First-principles data

## Na_Zn at the 180° (21$\bar{3}$0) domain wall in wurtzite ZnO, an IDB* with a kink every 2½ cells, whose step moves those kinks, charge -1, one defect per 89 Å² of wall
r2SCAN+rVV10 results
smallest Na bond length, most stable domain-wall configuration: 2.16 Å
Bader charge on Na at the lowest-energy domain-wall site: 0.85 e
shortest bond distance around Na in the more stable domain: 2.17 Å
Bader partial charge of the sodium atom in its preferred domain: 0.85 e

## Hf(NMe2)4 adsorbed on bare WC(0001), ending in W, coverage 1.14 per nm², intact
r2SCAN+rVV10 results
remark: at best metastable, as a reacted form is lower in r2SCAN+rVV10
surface deformation energy: 0.31 eV
energy cost of distorting the adsorbate from its free geometry to its adsorbed geometry: 1.33 eV
interaction energy between the distorted adsorbate and distorted surface: -5.52 eV
nonlocal dispersion contribution to the adsorption energy: -1.49 eV

## the reactant complex of the gas-phase ligand exchange SiH(N(CH3)2)3 + Al(CH3)3 → SiH(CH3)(N(CH3)2)2 + Al(N(CH3)2)(CH3)2, singlet
r2SCAN-D4//ωB97X-D3(BJ) results
remark: not checked against measurements
enthalpy minus the summed enthalpies of the isolated reactants, all at 298 K: -79.5 kJ/mol

## Ge(100)-(2×1):H with one H on each dimer atom, etch step (*Ge)2(*GeH)GeF + F(g) → (*Ge)2GeF2 + *GeH• (F• breaking the Ge-Ge dimer bond), 1.28 nm² cell
r2SCAN+rVV10 results
remark: its electronic state is in doubt
Ge-F separation at the saddle point (bond formed in the reaction): 1.77 Å
Ge-Ge distance at the transition state, a bond that the reaction breaks: 2.73 Å
lower limit of the imaginary vibrational frequency at the transition state: 44 1/cm

## amorphous In-Ga-O with In:Ga = 1:5, Ga atom (bonded to 5 O; 3.67 Å from the defect) at an O vacancy (charge +2; the missing O was bonded to 1 In and 2 Ga; nearest metals Ga at 2.5 Å, In at 2.7 Å, In at 3.4 Å, Ga at 3.6 Å and Ga at 3.7 Å)
HSE06 on r2SCAN geometries results
remark: such values missed their lab check; a learned potential made the glass; includes a lasting rearrangement of the glass
⁷¹Ga quadrupole coupling constant (C_Q): -17.6 MHz

## HfZrO$_{4}$ (space group Pc, No. 7), point defect S$_{O}$, on the O site with 2 Hf + 2 Zr neighbours at a mean 2.19 Å, net spin 1 μB at charge +5 and 0 μB at charge +4, in a metastable form at charge +5
HISS results
remark: it has rearranged away from the named sites; one charge is never the lowest (negative U); an unsure charge correction; a lower structure may be missing; the host also self-traps holes; such values missed their lab check
vertical optical ionization energy, hole to the valence band, initial charge state +5: 1.85 eV

## bilayer of GaSe-type GaInS2 (S-Ga-In-S from the bottom) in AbbA BccB stacking, sites lettered from the bottom, anions in capitals
DFT-LDA results
remark: not checked against measurements
E$_{v}$ vs. top-surface vacuum level: -6.519 eV
conduction-band minimum (CBM) measured from the upper-surface vacuum level: -5.056 eV

## product complex of the gas-phase protolysis TaCp(CO)4 + HI → TaI(CO)4 + CpH, singlet
ωB97X-D3(BJ) results
H–C separation for the bond created by the reaction: 1.10 Å
MBO(H–C) for the bond formed during the reaction: 0.95

## bare Ir(111), C atom (in C10H9Co2O4; bonded to 2 C and 2 Co) of reacted dicobalt hexacarbonyl tert-butylacetylene (split into C10H9Co2O4 (on Ir), 2 × CO (on Ir) and H (on Ir)), coverage 0.63 per nm²
RPBE ΔSCF on r2SCAN+rVV10 geometries results
remark: its lab check passed, but had no case like this; other products may be lower
binding energy of the C 1s photoemission line (zero at the Fermi level, calibrated using one measured line): 283.50 eV

## hydroxylated Al$_{2}$O$_{3}$(0001) (α phase) with 5.1 terminal OH and 5.1 bridging OH per square nanometre, reaction O-H* + SiH3(NiPr2) → O-SiH3* + HNiPr2 (first ligand exchange), 1.37 nm² cell
transition-state theory on HSE06-D3(BJ)//r2SCAN+rVV10 results
remark: r2SCAN+rVV10 missed its lab check on barriers
log₁₀ of the first-order rate constant for reaction from the adsorbed state, in s⁻¹, at 100 °C: 3.6
log₁₀ of the first-order rate constant for reaction from the adsorbed state, in s⁻¹, at 200 °C: 5.5
log₁₀ of the first-order rate constant for reaction from the adsorbed state, in s⁻¹, at 300 °C: 6.8
log₁₀ of the first-order rate constant for reaction from the adsorbed state, in s⁻¹, at 400 °C: 7.6

## fourth transition state in the aqueous cleavage of the Si-Ge bond of SiH2(GeH3)-GeH3 (a cluster model of SiGe) by F⁻ with NH4⁺, 3 further explicit waters, etchant at 1 mol/L, its parts already together, associative path; at this point: H transfer
ωB97M-V/SMD//B3LYP-D4 results
IAO partial charge of the central Si: 0.90 e
IAO partial charge of the leaving germanium atom: -0.16 e

## Zr (space group P6$_{3}$/mmc, No. 194), B–vacancy complex, B next to 6 Zr, including the vacancy's formation, B taken from B2H6 with release of H2
r2SCAN+rVV10 on rescaled r2SCAN geometries results
remark: not checked against measurements; a site further from the vacancy may bind it more
solution energy without ZPE correction: 1.86 eV
heat of solution with the ZPE correction calculated in r2SCAN: 1.51 eV

## 4H-SiC, point defect Pt$_{i}$, 4H polytype, neutral, 1e20 defects/cm³
HSE06 (partly with r2SCAN force constants) + T-matrix and Boltzmann transport results
remark: the same calculation in r2SCAN missed its lab check; from a small supercell, whose images affect the defect strongly
300 K lattice thermal conductivity k$_{⊥c}$: 98.4 W/m·K
κ$_{L}$ ∥ c at room temperature: 99.1 W/m·K

## wurtzite ZnO, V$_{Zn}$-Ga$_{Zn}$ pair, net spin 1 μB at charge 0 and 0 μB at charge -1
DD-r2SCAN results
remark: the carrier changes its orbital on the way; such barriers missed their lab check, and real ones can be far lower
classical barrier for electron capture at charge state 0 (configuration-coordinate diagram): 0.24 eV
electron capture barrier from Marcus theory (initial charge state 0): 0.39 eV
E$_{b}$ (Marcus), hole capture, q = -1: 0.06 eV

## atomic S on the Rh(100) surface, 1.7 S atoms/nm², most stable site
rev-vdW-DF2 results
wavenumber ν̃ of the lowest of three localised sulfur vibrations in a static lattice: 228 1/cm
second lowest of the three S normal-mode frequencies in a rigid host: 228 1/cm
S vib. freq. (fixed host, max. of 3 modes): 272 1/cm

## gas-phase dissociation W(CO)4(NCMe)⁻ → W(CO)3(NCMe)⁻ (rearranged) + CO, NCMe: acetonitrile
ωB97M-V//ωB97X-D3(BJ) results
remark: not checked against measurements; the ion may have a lower form
dissociation energy D_0: 1.12 eV

## GaN with SiO$_{2}$ films on its polar faces, Ga atom (bonded to 2 N at 1.86 to 1.88 Å and 1 O at 1.91 Å; 1.8 Å from the defect's centre; 1.0 Å into the GaN from the interface at the Ga face (0001) of GaN) at an N vacancy (charge +3; 1.3 Å into the GaN from the interface at the Ga face (0001) of GaN) in a stack
HSE06 ΔSCF results
remark: atoms' shifts narrowly missed their lab check; one small model of the interface; includes a wider rearrangement of the stack; atoms move off their sites; not converged with the cell's size
defect-induced shift in the Ga 2p binding energy of the same atom: 1.89 eV

## wurtzite ZnO doped with 8.33% Cd on the cation sites, (0001) film at -3% biaxial strain, one quasi-random Zn44Cd4O48 cell, single domain
GGA-PBEsol results
remark: not checked against measurements; the gap is narrow, which makes responses unsure
elastic stiffness coefficient c11 (Voigt notation): 196 GPa
elastic stiffness coefficient c12 (Voigt notation): 129 GPa
elastic stiffness coefficient c13 (Voigt notation): 123 GPa
elastic stiffness coefficient c33 (Voigt notation): 265 GPa
elastic stiffness coefficient c44 (Voigt notation): 28 GPa

## substitutional C on an O site with added F near the amorphous HfO$_{2}$/amorphous InGaZnO$_{4}$ interface, 0.9 Å into the amorphous InGaZnO4 from interface 1
HISS results
remark: one site in one model; shallow levels aren't counted; includes a wider rearrangement of the stack
stable charge state q for any E$_{F}$ in the a-InGaZnO$_{4}$ gap: 5 e

## amorphous silicon nitride with excess silicon and 13 at.% incorporated H (SiN:H, simulated as Si$_{52}$N$_{56}$H$_{16}$), reaction Si-H + HBr → Si-Br + H2 of one molecule with one Si-H bond, at one 1.48 Å bond picked as typical, with the attacked Si bonded to 1 H, 2 N and 1 Si, and the leaving H to 1 Si
r2SCAN+rVV10 results
remark: barely checked against measurements; the glass is a bond-switching model; probably about 0.2 eV too low, to judge by coupled cluster on molecules; the highest of 3 saddles; a higher saddle may lie on the way
transition state energy E$_{TS}$ (referenced to the free gas and pristine glass): 1.78 eV

## an O vacancy near the interface of amorphous La2O3 on amorphous HfO2, 0.5 Å into the amorphous HfO2 from interface 1, at a site bonded to 2 Hf + 2 La
TASK results
remark: one site in one model; the glass itself may hold the carrier; the same calculation in HSE06 missed its lab check
E(-1/-2) − E$_{V}$, with E$_{V}$ of amorphous La$_{2}$O$_{3}$: 3.96 eV

## reaction Si(CH3)2(N(C(CH3)(NCH(CH3)2))(CH(CH3)2))* → Si(CH3)(N(C(CH3)(NCH(CH3)2))(CH(CH3)2))* + CH3* on Co(0001)
harmonic transition-state theory on rev-vdW-DF2 results
remark: this method missed its lab check on barriers
lg(k$_{fwd}$/s⁻¹) at 200 °C: 4.7
lg(k$_{fwd}$/s⁻¹) at 300 °C: 5.9
lg(k$_{fwd}$/s⁻¹) at 400 °C: 6.8
common logarithm of the rate constant of the back reaction in s⁻¹ per site, at 300 °C and unit coverages: 2.7

## diffusion of the pair of substitutional Cl and a vacancy on Co sites in bulk CoSi2
RPBE results
remark: the same calculation in r2SCAN missed its lab check; a path might leave an antisite behind
migration activation energy: 2.36 eV

## Si$_{3}$H$_{8}$* + Cl* → SiH$_{3}$SiH$_{2}$SiH$_{2}$* + HCl* step on Si-terminated NbSi$_{2}$(10$\bar{1}$2) bearing a Cl precoverage of 9.1 atoms per nm², 1.53 nm² cell
optB88-vdW//rev-vdW-DF2 results
remark: the same calculation in rev-vdW-DF2 missed its lab check on clean surfaces' barriers; the surface itself rearranges; an adsorbed state may be short-lived; it may split as it lands; the layer rearranges into a higher form than its reference, and a lower one may exist; the layer has a lower arrangement that the search missed; the barrier may be too high, as the path starts above the reactants' lowest state; the search may have missed a lower arrangement of the layer; may include a further rebuilding of the surface
activation energy E$_{a}$ (reference: reactants adsorbed separately): 2.64 eV